First-principles data

- tetragonal LaCo₂Ge₂ in No. 139: r2SCAN La-5d N(EF) per eV per La atom 0.72, La-4f N(EF) per eV per La atom 0.076, Co-3d N(EF) per eV per Co atom 0.80, Ge-4s N(EF) per eV per Ge atom 0.028, Ge-4p N(EF) per eV per Ge atom 0.27
- Tl2Ag2HfTe4 in C2/m: r²SCAN+rVV10 shifted to the HSE06 gap computed E_onset − Eg 0.10 eV, photon energy hν at the 10 per micron onset of direct absorption 1.75 eV, α_dir(589 nm) 26 per μm, η_max of an ideal 0.5 μm thick solar cell (direct transitions only) 17.9 %